First-principles data

MVS predicts that Ag₃Au₅Al₆ [Amm2, No. 38] has a computed band gap of 0.0 eV.
GW (G0W0@r2SCAN) predicts that SbInO₃ [Pnma, No. 62] (+1.2% shear, axes [010] and [001]) has a computed smallest direct gap of 3.058 eV.
PBEsol gives SnGePb₄ [Cm, No. 8] a density of states within about 0.2 eV of the Fermi level of 0.224 states/eV per atom.
vdW-DF3-opt2 gives Bi₃O₄Br [P4/mmm, No. 123] an elastic constant C13 of 33.20 GPa, an elastic constant C33 of 76.91 GPa, an elastic constant C44 of 24.40 GPa, a Poisson's ratio (Hill average) of 0.281, a longitudinal speed of sound in a polycrystal of 3.582 km/s and a transverse speed of sound in a polycrystal of 1.976 km/s.
SCAN gives LaFeCuAl₅ [Imm2, No. 44] (remark: doubtful: it includes the strain energy of another functional's geometry) a formation energy of -0.4 eV per atom.
HSE06 gives Sr₂BiI [P4/mmm, No. 123] (remark: doubtful: it includes the strain energy of another functional's geometry) a formation energy of -1.4 eV per atom.
LDA predicts that Ag4SbBi [F-43m] has a density of states within about 0.2 eV of the Fermi level of 0.343 states/eV per atom.
PET-OMat-S (machine-learned potential) predicts that Ba₆MgCu [I4/mmm, No. 139] has a volume of 50 Å³ per atom.
r2SCAN predicts that Ti₂NbCo₆Ni₃ [R3m, No. 160] has a bulk modulus of 234 GPa.
PBEsol predicts that Ta₇Co [Pm-3, No. 200] (ε_biax = +1.5% in the (001) plane, all other strains zero) has a density of states within about 0.2 eV of the Fermi level of 1.018 states/eV per atom, an energy relative to the unstrained cell of 11.05 meV/atom and a mean in-plane stress, positive in tension of 6.875 GPa.
PET-MAD-S 1.6+D3(BJ) (machine-learned potential) gives InAl₅P₆ [C222, No. 21] a lowest optical phonon at the zone centre (negative if imaginary) of 90.75 cm⁻¹.
PBEsol gives Mo₂Cu₃Ni₃ [P-6m2, No. 187] a density of states within about 0.2 eV of the Fermi level of 1.297 states/eV per atom.